According to RPBE, the O interstitial at the (2 -3 5)/(-1 0 -1) asymmetric GB (104°) of NiSi (MnP structure) (site ranked 49 of 156 from the most stable by a learned potential, 0.79 solute atoms per nm²) (remark: not checked against measurements; may depend on the cell's size) has a solute segregation energy with respect to its preferred site in bulk NiSi (negative = favourable) of -0.86 eV.